bare (110) face of RuAl, surface Ru atom (bonded to 6 Al and 4 Ru, and to N and Ta of the adsorbate; 0.3 Å above the adsorbate-free surface's top heavy atom; one of 2 alike) beside reacted Ta(NMe2)5 (split into C8H24N4Ta (on Al and Ru), C2H5N (on Al and Ru) and H (on Ru)), 1.00 nm⁻² coverage by r2SCAN on r2SCAN+rVV10 geometries (remark: other products may be lower) -> Bader charge of Ru (ground state) -1.48 e, Bader charge of Ru (with the core hole, counting its charge) -1.37 e, range of the initial-state Ru 3d5/2 shifts over the like atoms (highest less lowest) 0.09 eV
uncovered (0001) face of ruthenium, surface Ru atom (bonded to 9 Ru, and to Xe of the adsorbate; level with the adsorbate-free surface's top heavy atom) beside reacted XeF2 (split into Xe (on Ru) and 2 × F (on Ru)), 0.99 nm⁻² coverage by r2SCAN on r2SCAN+rVV10 geometries (remark: other products may be lower) -> Bader charge of Ru (ground state) -0.01 e, Bader charge of Ru (with the core hole, counting its charge) -0.28 e